the reaction Ir(CH2CHCHCH2)Cp(g) → Ir(s) + 9/2 C2H2(g) + H2(g) was studied in RPBE//rev-vdW-DF2 (remark: this method missed its lab check, putting depositions too far uphill), where its ΔE_el for the reaction equals 8.19 eV, its Gibbs free energy change at 200 °C for gaseous reactants and products each at 1 bar equals 4.14 eV, its Gibbs free energy change at 300 °C for gaseous reactants and products each at 1 bar equals 3.41 eV and its Gibbs free energy change at 400 °C for gaseous reactants and products each at 1 bar equals 2.68 eV. the reaction Rh(EtCp)(chd)(g) + 2 HCHO(g) → Rh(s) + C6H6(g) + 7/2 C2H2(g) + 2 CO(g) + 4 H2(g) (chd: 1,3-cyclohexadiene) was studied in RPBE//rev-vdW-DF2 (remark: this method missed its lab check, putting depositions too far uphill), where its ΔE_el for the reaction equals 8.12 eV, its Gibbs free energy change at 200 °C for gaseous reactants and products each at 1 bar equals 1.80 eV, its Gibbs free energy change at 300 °C for gaseous reactants and products each at 1 bar equals 0.72 eV and its Gibbs free energy change at 400 °C for gaseous reactants and products each at 1 bar equals -0.38 eV. Within optB88-vdW//rev-vdW-DF2, the reaction Ru(acac)2(CO)2(g) + 18 H2O(g) → Ru(s) + 12 CO2(g) + 25 H2(g) (acac: acetylacetonate) (remark: this method missed its lab check, putting depositions too far uphill) is found to have a ΔE_el for the reaction of 8.68 eV, a Gibbs free energy change at 200 °C for gaseous reactants and products each at 1 bar of -5.39 eV, a Gibbs free energy change at 300 °C for gaseous reactants and products each at 1 bar of -7.36 eV and a Gibbs free energy change at 400 °C for gaseous reactants and products each at 1 bar of -9.41 eV. Within rev-vdW-DF2, the reaction 3 Mo(s) + HCOOH(g) → Mo2C(s) + MoO2(s) + H2(g) (remark: not checked against measurements) is found to have a ΔE_el for the reaction of -2.92 eV, a Gibbs free energy change at 200 °C for gaseous reactants and products each at 1 bar of -2.76 eV, a Gibbs free energy change at 300 °C for gaseous reactants and products each at 1 bar of -2.68 eV and a Gibbs free energy change at 400 °C for gaseous reactants and products each at 1 bar of -2.61 eV. the reaction MoO2F2(g) + 8/3 BH3(g) → Mo(s) + 2/3 BF3(g) + 2 BH2OH(g) + H2(g) was studied in rev-vdW-DF2 (remark: this method missed its lab check, putting depositions too far uphill), where its ΔE_el for the reaction equals -5.21 eV, its Gibbs free energy change at 200 °C for gaseous reactants and products each at 1 bar equals -4.84 eV, its Gibbs free energy change at 300 °C for gaseous reactants and products each at 1 bar equals -4.81 eV and its Gibbs free energy change at 400 °C for gaseous reactants and products each at 1 bar equals -4.78 eV. Within RPBE//rev-vdW-DF2, the reaction Ni(acac)2(g) + 4 SiH2Cl2(g) → NiSi2(s) + 2 CH3C(O)CHCCH2(g) + 2 SiCl2(g) + H2(g) + 4 HCl(g) + 2 H2O(g) (acac: acetylacetonate) (remark: this method missed its lab check, putting depositions too far uphill) is found to have a ΔE_el for the reaction of 7.24 eV, a Gibbs free energy change at 200 °C for gaseous reactants and products each at 1 bar of 2.50 eV, a Gibbs free energy change at 300 °C for gaseous reactants and products each at 1 bar of 1.59 eV and a Gibbs free energy change at 400 °C for gaseous reactants and products each at 1 bar of 0.67 eV. Within RPBE//rev-vdW-DF2, the reaction 4 CuAl2(s) + [CuI]3(g) → AlI3(s) + 7 CuAl(s) (remark: this method missed its lab check, putting depositions too far uphill) is found to have a ΔE_el for the reaction of -2.66 eV, a Gibbs free energy change at 200 °C for gaseous reactants and products each at 1 bar of -1.52 eV, a Gibbs free energy change at 300 °C for gaseous reactants and products each at 1 bar of -1.29 eV and a Gibbs free energy change at 400 °C for gaseous reactants and products each at 1 bar of -1.07 eV. the reaction Co(Me-amd)2(g) + Si2H6(g) → CoSi2(s) + 2 CH3NC(CH3)NCH2(g) + 4 H2(g) (Me-amd: N,N'-dimethylacetamidinate) was studied in r²SCAN+rVV10//rev-vdW-DF2 (remark: this method missed its lab check, putting depositions too far uphill), where its ΔE_el for the reaction equals 0.25 eV, its Gibbs free energy change at 200 °C for gaseous reactants and products each at 1 bar equals -2.29 eV, its Gibbs free energy change at 300 °C for gaseous reactants and products each at 1 bar equals -2.72 eV and its Gibbs free energy change at 400 °C for gaseous reactants and products each at 1 bar equals -3.17 eV. Within optB88-vdW//rev-vdW-DF2, the reaction Ti(N(CH3)2)4(g) + 1/2 [AlCl3]2(g) + 3/2 H2(g) → TiAl(s) + 2 HN(CH3)2(g) + 2 CH3NCH2(g) + 3 HCl(g) (remark: this method missed its lab check, putting depositions too far uphill) is found to have a ΔE_el for the reaction of 7.49 eV, a Gibbs free energy change at 200 °C for gaseous reactants and products each at 1 bar of 4.49 eV, a Gibbs free energy change at 300 °C for gaseous reactants and products each at 1 bar of 3.90 eV and a Gibbs free energy change at 400 °C for gaseous reactants and products each at 1 bar of 3.32 eV. the reaction Ti(CH3CH(CH3)O)4(g) + Si2Cl6(g) + H2(g) → TiSi2(s) + 4 CH3C(CH3)O(g) + 6 HCl(g) was studied in rev-vdW-DF2 (remark: this method missed its lab check, putting depositions too far uphill), where its ΔE_el for the reaction equals 9.89 eV, its Gibbs free energy change at 200 °C for gaseous reactants and products each at 1 bar equals 3.99 eV, its Gibbs free energy change at 300 °C for gaseous reactants and products each at 1 bar equals 2.91 eV and its Gibbs free energy change at 400 °C for gaseous reactants and products each at 1 bar equals 1.84 eV. Within RPBE//rev-vdW-DF2, the reaction 4/3 RuAl(s) + RuCl4(g) → 7/3 Ru(s) + 2/3 [AlCl3]2(g) (remark: this method missed its lab check, putting depositions too far uphill) is found to have a ΔE_el for the reaction of -4.50 eV, a Gibbs free energy change at 200 °C for gaseous reactants and products each at 1 bar of -4.16 eV, a Gibbs free energy change at 300 °C for gaseous reactants and products each at 1 bar of -4.10 eV and a Gibbs free energy change at 400 °C for gaseous reactants and products each at 1 bar of -4.03 eV. Within r²SCAN+rVV10//rev-vdW-DF2, the reaction 2 Rh(s) + SiH4(g) → Rh2Si(s) + 2 H2(g) (remark: not checked against measurements) is found to have a ΔE_el for the reaction of -2.44 eV, a Gibbs free energy change at 200 °C for gaseous reactants and products each at 1 bar of -2.97 eV, a Gibbs free energy change at 300 °C for gaseous reactants and products each at 1 bar of -3.07 eV and a Gibbs free energy change at 400 °C for gaseous reactants and products each at 1 bar of -3.17 eV. Within r²SCAN+rVV10//rev-vdW-DF2, the reaction [NiCl2]2(g) + 4 Si2Cl6(g) → Ni2Si(s) + 7 SiCl4(g) (remark: this method missed its lab check, putting depositions too far uphill) is found to have a ΔE_el for the reaction of -6.41 eV, a Gibbs free energy change at 200 °C for gaseous reactants and products each at 1 bar of -7.06 eV, a Gibbs free energy change at 300 °C for gaseous reactants and products each at 1 bar of -7.16 eV and a Gibbs free energy change at 400 °C for gaseous reactants and products each at 1 bar of -7.26 eV. Within r²SCAN+rVV10//rev-vdW-DF2, the reaction Mo((CH3)3CN)2(N(CH3)2)2(g) + 2 SiH4(g) → MoSi2(s) + 2 CH3C(CH2)CH3(g) + 2 CH3NCH2(g) + 3 H2(g) + 2 NH3(g) (remark: this method missed its lab check, putting depositions too far uphill) is found to have a ΔE_el for the reaction of 0.54 eV, a Gibbs free energy change at 200 °C for gaseous reactants and products each at 1 bar of -3.74 eV, a Gibbs free energy change at 300 °C for gaseous reactants and products each at 1 bar of -4.58 eV and a Gibbs free energy change at 400 °C for gaseous reactants and products each at 1 bar of -5.42 eV. the reaction 2 Ru(Me-amd)2(CO)2(g) + 9 SiH2Cl2(g) → Ru2Si3(s) + 6 SiHCl3(g) + 4 CH3NCCH2(g) + 4 HCN(g) + 4 CO(g) + 12 H2(g) (Me-amd: N,N'-dimethylacetamidinate) was studied in rev-vdW-DF2 (remark: this method missed its lab check, putting depositions too far uphill), where its ΔE_el for the reaction equals 14.18 eV, its Gibbs free energy change at 200 °C for gaseous reactants and products each at 1 bar equals -0.32 eV, its Gibbs free energy change at 300 °C for gaseous reactants and products each at 1 bar equals -2.83 eV and its Gibbs free energy change at 400 °C for gaseous reactants and products each at 1 bar equals -5.37 eV. Within optB88-vdW//rev-vdW-DF2, the reaction Ir(EtCp)(cod)(g) + 3/2 Al(CH3)2Cl(g) → IrAl(s) + 1/2 AlCl3(g) + cyclo[C(CCH2)CHCHCHCH](g) + 4 C2H4(g) + 1/4 C2H2(g) + 5/2 CH3(g) (cod: 1,5-cyclooctadiene) (remark: this method missed its lab check, putting depositions too far uphill) is found to have a ΔE_el for the reaction of 7.68 eV, a Gibbs free energy change at 200 °C for gaseous reactants and products each at 1 bar of 2.60 eV, a Gibbs free energy change at 300 °C for gaseous reactants and products each at 1 bar of 1.67 eV and a Gibbs free energy change at 400 °C for gaseous reactants and products each at 1 bar of 0.75 eV. Within RPBE//rev-vdW-DF2, the reaction Al(CH3CH(CH2)CH3)3(g) + Rh(CH2CHCH2)(CO)2(g) → RhAl(s) + 3 CH3C(CH2)CH3(g) + 1/2 CH3CHCH2(g) + 1/2 CH2CCH2(g) + 2 CO(g) + 3/2 H2(g) (remark: this method missed its lab check, putting depositions too far uphill) is found to have a ΔE_el for the reaction of 0.91 eV, a Gibbs free energy change at 200 °C for gaseous reactants and products each at 1 bar of -3.42 eV, a Gibbs free energy change at 300 °C for gaseous reactants and products each at 1 bar of -4.21 eV and a Gibbs free energy change at 400 °C for gaseous reactants and products each at 1 bar of -4.99 eV. the reaction Al3Sc(s) + AlH3(N(CH3)3)(g) → Al4C3(s) + ScN(s) + 6 H2(g) was studied in optB88-vdW//rev-vdW-DF2 (remark: this method missed its lab check, putting depositions too far uphill), where its ΔE_el for the reaction equals -2.86 eV, its Gibbs free energy change at 200 °C for gaseous reactants and products each at 1 bar equals -6.46 eV, its Gibbs free energy change at 300 °C for gaseous reactants and products each at 1 bar equals -6.99 eV and its Gibbs free energy change at 400 °C for gaseous reactants and products each at 1 bar equals -7.53 eV. Within r²SCAN+rVV10//rev-vdW-DF2, the reaction 3 AlH3(N(CH3)3)(g) + 1/2 [Cu(Me-amd)]2(g) → CuAl2(s) + AlH2(Me-amd)(g) + 3 N(CH3)3(g) + 7/2 H2(g) (Me-amd: N,N'-dimethylacetamidinate) (remark: this method missed its lab check, putting depositions too far uphill) is found to have a ΔE_el for the reaction of -1.64 eV, a Gibbs free energy change at 200 °C for gaseous reactants and products each at 1 bar of -4.32 eV, a Gibbs free energy change at 300 °C for gaseous reactants and products each at 1 bar of -4.84 eV and a Gibbs free energy change at 400 °C for gaseous reactants and products each at 1 bar of -5.36 eV.